{"compound": "freestanding HfO2 membrane with (101) faces and 6 cation layers, derived from the tetragonal P42/nmc polymorph", "system": "indexed on a 3.6 × 3.6 × 5.2 Å cell, bare, doped with 2 N for O and 1 O vacancy per 45 Å² cell, dopants in the second cation layer", "method": "r2SCAN on r2SCAN+rVV10 geometries", "remark": "not checked against measurements; the doped film is only metastable", "energy to dissolve nitrogen, consuming NH3 and producing H2O [eV per N]": 2.362, "E_vac offset change vs. undoped film (dopant-side face − far face) [eV]": -1.00}
{"compound": "reaction Mo(N(CH3)2)4* → Mo(CH3NCH2)(N(CH3)2)3* + H* on Mo(110) precovered with 1.7 N(CH3)2 per nm²", "system": "1.75 nm² surface supercell", "method": "RPBE//rev-vdW-DF2", "apparent activation energy relative to the gas-phase reactant [eV]": 0.73, "transition-state destabilization relative to the clean surface, both energies referenced to the gas (positive = less stable) [eV]": 0.99}
{"compound": "R-stacked bilayer H-MoTe2 along the AbA BcB → AbA CaC sliding path", "system": "εxx = εyy = -4%, atomic planes listed from the bottom, A/B/C for anions and a/b/c for cations", "method": "rev-vdW-DF2", "remark": "not checked against measurements; sensitive to the choice of valence shells", "shear domain-wall energy per unit length in the FK model [eV/nm]": 0.973, "tensile domain-wall energy per unit length in the FK model [eV/nm]": 1.538, "Frenkel–Kontorova width of a tensile-type domain wall [nm]": 6.34}
{"compound": "the reaction cyclo[C(CH2CH3)(SiH)CHCHCHCH]* → cyclo[C(CH2CH3)(Si)CHCHCHCH]* + H* on Si-terminated CoSi2(111)", "method": "harmonic transition-state theory on rev-vdW-DF2", "remark": "this method missed its lab check on barriers", "lg(k_fwd/s⁻¹) at 200 °C": 3.2, "lg(k_fwd/s⁻¹) at 300 °C": 4.9, "lg(k_fwd/s⁻¹) at 400 °C": 6.1, "common logarithm of the rate constant of the back reaction in s⁻¹ per site, at 300 °C and unit coverages": 3.0}
{"compound": "amorphous oxide with a metal composition of In:Ga:Zn = 1:1:2", "system": "O atom (bonded to 2 In and 1 Zn; to 3 In and 1 Zn without the defect; 2.30 Å from the defect) at an O vacancy (charge +2; the missing O was bonded to 2 In and 2 Zn; nearest metals Zn at 2.0 Å, In at 2.4 Å, In at 2.4 Å, Zn at 3.0 Å and Ga at 3.4 Å)", "method": "HSE06 on r2SCAN geometries", "remark": "such values missed their lab check; a learned potential made the glass; includes a lasting rearrangement of the glass", "¹⁷O quadrupole coupling constant (C_Q) [MHz]": 6.50}
{"compound": "second transition state in the aqueous cleavage of the Si-O bond of Si(NH2)3-OSiH3 (a cluster model of silicon oxynitride) by OH⁻", "system": "3 further explicit waters, etchant at 1 mol/L, associative path; at this point: Si-O breaks", "method": "ωB97M-V/SMD//B3LYP-D4", "Si–O(leaving group) Wiberg bond index": 0.16, "IAO atomic charge at the Si centre [e]": 1.77, "IAO charge on the leaving O [e]": -1.09}
{"compound": "amorphous SiO2 surface with an OH density of 4.1 nm⁻²", "system": "etch step (*O)3Si(OH) + FNO(g) → (*O)3SiF + OH(NO)(g) (FNO replacing OH), 1.45 nm² cell, Si site starting with 1.59, 1.61, 1.64 and 1.65 Å bonds to O", "method": "HSE06-D3(BJ)//r2SCAN+rVV10", "remark": "r2SCAN+rVV10 missed its lab check on barriers; a lower path may exist; one patch of a glass that a learned potential made; one site of one small amorphous model; the saddle may be that of another motion; the surface is metastable, as it has a lower form", "activation barrier relative to the adsorbed state [eV]": 0.77, "apparent activation barrier relative to the separated reactants [eV]": 0.37, "reverse activation energy from the adsorbed products [eV]": 1.12, "effective barrier including desorption, defined as the largest rise from any state to a later state [eV]": 0.82}
{"compound": "N dangling bond (backed by two Si) near the interface of Si3N4 on Si(001)", "system": "1.6 Å into the amorphous Si3N4 from interface 1, total charge +1, reaction: among the atoms of N-H + H on an anion, a step that breaks Si-Si, N-H and N-H and forms Si-N, Si-H and N-H", "method": "r2SCAN + transition-state theory with a kT/h prefactor", "remark": "one path at one site in one model; a more direct path may be much lower; more than one step, with one saddle converged; not checked against measurements", "log10 kf (kf in s⁻¹, ZPE-corrected) at 125 °C": -29.3, "log10 kf (kf in s⁻¹, ZPE-corrected) at 400 °C": -11.8, "common logarithm of the zero-point-corrected back-reaction rate in s⁻¹ at 125 °C": -37.7, "common logarithm of the zero-point-corrected back-reaction rate in s⁻¹ at 400 °C": -16.8}
{"compound": "dissociation of SiHClBr2 into SiClBr2 and H in the gas phase", "method": "CCSD(T)//ωB97X-D3(BJ)", "remark": "not checked against measurements", "dissociation energy at 0 K [eV]": 3.82}
{"compound": "B + Ba system (two neutral atoms in free space)", "system": "most stable electronic state found", "method": "scalar-relativistic r2SCAN", "ΔE from the lowest to the next-lowest electronic configuration found at R = 1.4 Å [eV]": 0.14, "ΔE from the lowest to the next-lowest electronic configuration found at R = 1.5 Å [eV]": 0.49, "ΔE from the lowest to the next-lowest electronic configuration found at R = 1.6 Å [eV]": 0.76, "ΔE from the lowest to the next-lowest electronic configuration found at R = 1.8 Å [eV]": 0.30, "ΔE from the lowest to the next-lowest electronic configuration found at R = 2 Å [eV]": 0.12, "ΔE from the lowest to the next-lowest electronic configuration found at R = 2.2 Å [eV]": 0.55}
{"compound": "gas-phase reaction SnCl3(dmae) → SnCl3 + dmae", "system": "dmae: 2-dimethylaminoethoxo", "method": "r2SCAN-D4//PBE0-D3(BJ)", "remark": "not checked against measurements", "bond dissociation enthalpy at 298 K [kJ/mol]": 318.1}
{"compound": "bare W(110)", "system": "(cyclopentadienyl)tris(dimethylamido)hafnium adsorbed on a full inhibitor layer of 1,2,4-triazole (bound by triazole → C2H3N3*; 2.7 per nm²), less one molecule per cell,, 1.48 nm² cell", "method": "rev-vdW-DF2//r2SCAN+rVV10", "remark": "not checked against measurements", "ΔE_ads for the molecularly adsorbed state (negative = stable) [eV]": -2.13}
{"compound": "reaction W(N(CH3)2)2* → W(CH3NCH2)(N(CH3)2)* + H* on Si-terminated tetragonal WSi2(112)", "method": "rev-vdW-DF2", "remark": "this method missed its lab check", "Ea from the adsorbed reactant [eV]": 0.86}
{"compound": "dimerized Ge(100)-(2×1) with one terminal Ge-H bond per dimer atom", "system": "etch step (*Ge)2(*GeH)GeH + HF(g) + H2O(g) → (*Ge)2GeHF + *GeH2 + H2O(g) (HF breaking the Ge-Ge dimer bond, with H2O as the proton's relay), 1.28 nm² supercell", "method": "r2SCAN+rVV10", "remark": "its k-points omit Γ, so the gap may be too wide", "E_HOMO − E_vac of the slab before reaction [eV]": -4.92, "pre-reaction lowest unoccupied energy level of the slab with respect to vacuum [eV]": -3.54, "highest occupied energy level of the slab relative to vacuum after the reaction step and removal of any gaseous product [eV]": -5.16}
{"compound": "Mn_Ni at the Σ5(310)[001] STGB in NiAl (CsCl structure)", "system": "3.86 solute atoms/nm²", "method": "DFT (PBEsol)", "magnetic moment of the Mn solute [μ_B]": 2.78}
{"compound": "LiTaO3", "space_group": "R3c", "system": "LiNbO3-type structure, in uniaxial strain normal to (0001), lateral lattice held", "method": "HSE06 on r2SCAN geometries", "remark": "not checked against measurements; in r2SCAN an instability sets in before the peak", "theoretical strength in uniaxial strain estimated at the r2SCAN peak-stress strain [GPa]": 29.6}
{"compound": "the second transition state in the aqueous oxidation of the Si-H bond of SiH2F-H by HO2⁻", "system": "3 further explicit waters, etchant at 1 mol/L, multistep oxidation; at this point: H-O forms, Si-H breaks, O-O breaks and H transfer", "method": "B3LYP-D4/C-PCM", "r(Si–H_leaving) [Å]": 1.623, "imaginary frequency (absolute value) [cm-1]": 695}
{"compound": "surface step NH3* + Cl* → NH2* + HCl* on the Co/Si-terminated (100) face of CoSi", "method": "optB88-vdW//rev-vdW-DF2", "remark": "not checked against measurements", "ΔrE for separately adsorbed species [eV]": 1.00}
{"compound": "thermal ALD of rhodium on (211)-oriented rhodium by sequential exposure to (C5H5)Rh(cod) and HCOOH", "system": "doses: 10 Pa for 2 s then 100 Pa for 10 s, with 5 s purges, cod: 1,5-cyclooctadiene", "method": "a mean-field microkinetic model on rev-vdW-DF2 (worse than guessing on published processes)", "remark": "this model missed its lab check; every site acts as a step edge in the model; the precursor already loosens a ligand as it lands; the model has no sink for the precursor's carbon, so any that stays limits growth; no sign that the precursor is stable; rests on which adsorbates are assumed to crowd each other; the precursor may go on decomposing, so the real window may end far lower; the film may be impure", "maximum ALD window temperature in a 50–400 °C scan [°C]": 400}
{"compound": "aqueous species GeCl(H2O)2⁺", "system": "trigonal pyramidal, S = 0", "method": "B3LYP-D4/C-PCM with no outer waters", "highest ν_harm [cm-1]": 3756}
{"compound": "IGZO (InGaZnO4)", "space_group": "P2/m", "system": "Re substituting for Ga (ReGa), Ga and Zn ordered in rows, charge +3, spin 1/2, about Cs symmetry, nucleus: Ga with 4 O at 1.84 to 1.93 Å, 3.29 Å from the atom with the most spin", "method": "hybrid DFT (HSE06)", "remark": "the isotropic part lacks core polarization", "A_iso(⁶⁹Ga) [MHz]": 63.6, "Ga-69 dipolar hyperfine constant A_dip (A∥ = A_iso + 2A_dip) [MHz]": 3.47}
{"compound": "TiCl3(ads) → TiCl2(ads) + Cl(ads) on C54-TiSi2(131) (Si/Ti termination, a < b < c)", "method": "r2SCAN+rVV10//rev-vdW-DF2", "remark": "the same calculation in rev-vdW-DF2 missed its lab check", "Ea from the adsorbed reactant [eV]": 0.82}
{"compound": "intermediate in the aqueous cleavage of the Si-N bond of Si(NH2)3-NH2 (a cluster model of silicon nitride) by H2SO4", "system": "3 further explicit waters, etchant at 1 mol/L, its parts already together, associative path; at this point: adduct", "method": "B3LYP-D4/C-PCM", "r(Si–N_leaving) [Å]": 1.965, "d(Si–O) of the new bond [Å]": 1.718, "entering group–reaction centre–leaving group bond angle [°]": 87}
{"compound": "H3PO4 + Ti(OH)2(OOH)(NHTi(OH)3) → Ti(OH)2(OOH)(OP(O)(OH)2) + Ti(OH)3(NH2) (aqueous phase)", "system": "pure water as a continuum only, non-dissociated solutes at 1 mol/L", "method": "LC-ωPBE-D3(BJ)/SMD//B3LYP-D4", "remark": "checked against only a few measurements", "free energy of reaction ΔGr (T = 25 °C) [kJ/mol]": -73.4}
{"compound": "wurtzite ZnO", "space_group": "P63mc", "system": "Zr on Zn's site, charge +2, no free-carrier scattering, 1e20 defects/cm³", "method": "PBEsol (partly with r2SCAN force constants) + T-matrix and Boltzmann transport", "remark": "the same calculation in r2SCAN missed its lab check on dopants that give free carriers; the change in the bonds probably reaches beyond the atoms calculated", "average phonon-defect scattering rate at 1.5 THz due to the mass difference only [ns⁻¹]": 0.20, "average phonon-defect scattering rate at 2 THz due to the mass difference only [ns⁻¹]": 0.92, "average phonon-defect scattering rate at 3 THz due to the mass difference only [ns⁻¹]": 8.3, "average phonon-defect scattering rate at 4 THz due to the mass difference only [ns⁻¹]": 6.6}
{"compound": "gas-phase reaction Si(vinyl)(NMe2)3 → Si(NMe2)3 + vinyl", "method": "a collision-limit estimate on ωB97M(2)//PBE0-D3(BJ)", "remark": "not checked against measurements", "common logarithm of an upper bound on the high-pressure-limit rate constant in s⁻¹ at 200 °C": -27.3, "common logarithm of an upper bound on the high-pressure-limit rate constant in s⁻¹ at 300 °C": -19.1, "common logarithm of an upper bound on the high-pressure-limit rate constant in s⁻¹ at 400 °C": -13.3}
{"compound": "CH3 adsorbed on Ni-terminated δ-Ni2Si(100) (axes b < a < c)", "method": "detailed balance with unit sticking on RPBE//rev-vdW-DF2", "remark": "the same calculation in rev-vdW-DF2 missed its lab check on binding energies", "desorption rate constant at 200 °C, log10(k/s⁻¹)": 0.4, "desorption rate constant at 300 °C, log10(k/s⁻¹)": 3.2, "desorption rate constant at 400 °C, log10(k/s⁻¹)": 5.2}
{"compound": "slab of Si(111) in which every first-layer atom is bonded to one CH3", "system": "etch step (*Si)3Si(CH3) + HF(g) + H2O(g) → (*Si)2SiF(CH3) + *SiH + H2O(g) (HF breaking the Si-Si back bond, with H2O as the proton's relay), 1.15 nm² supercell", "method": "r2SCAN+rVV10", "remark": "its k-points omit Γ, so the gap may be too wide", "lowest unoccupied energy level of the slab relative to vacuum after the reaction step and removal of any gaseous product [eV]": -2.78}
{"compound": "monoclinic gallium oxide", "system": "Ga monovacancy (VGa), on Ga bonded to 4 O at 1.84 Å on average, magnetization 2 μB per cell at charge -1 and 1 μB per cell at charge -2, not the lowest-energy form at charge -2", "method": "HISS", "remark": "one charge is never the lowest (negative U); such values missed their lab check", "Franck–Condon shift dFC in charge state -1, from the geometry of charge state -2 [eV]": 1.41, "SHR in charge state -1, from the geometry of charge state -2": 34, "effective mode energy in charge state -1, one-dimensional -1/-2 configuration coordinate [meV]": 36, "Franck–Condon shift dFC in charge state -2, from the geometry of charge state -1 [eV]": 1.44, "SHR in charge state -2, from the geometry of charge state -1": 33, "effective mode energy in charge state -2, one-dimensional -1/-2 configuration coordinate [meV]": 39}
{"compound": "ZrO2 + 6.25 at.% Te (cation basis), orthorhombic Pbca, antipolar", "system": "stress-free, Zr30Te2O64 SQS supercell, one configuration", "method": "DFT-LDA", "remark": "not checked against measurements", "energy difference from the polar Pca2_1 phase, E − E(Pca2_1) [meV per formula unit]": -5.3}
{"compound": "amorphous oxide with a metal composition of In:Ga:Zn = 4:2:3", "system": "32 In atoms, quenched structure 1, no defects", "method": "HSE06 on r2SCAN geometries", "remark": "such values missed their lab check, which had only other elements; a learned potential made the glass", "average magnitude of the ¹¹⁵In quadrupole coupling constant C_Q over all In atoms [MHz]": 205, "mean absolute ¹¹⁵In C_Q of the 14 InO5 sites [MHz]": 207, "mean absolute ¹¹⁵In C_Q of the 17 InO6 sites [MHz]": 192}
{"compound": "gas-phase dissociation Hf(NMe2)(OEt) → Hf(NMe2) + OEt", "method": "r2SCAN-D4//ωB97X-D3(BJ)", "remark": "not checked against measurements; a structure keeps a stray imaginary mode", "dissociation energy at 0 K [eV]": 4.85}